Cu2ClI (P4mm)
functional: PBE+D3(BJ)
lowest optical phonon at the zone centre (negative if imaginary): 41.67 cm⁻¹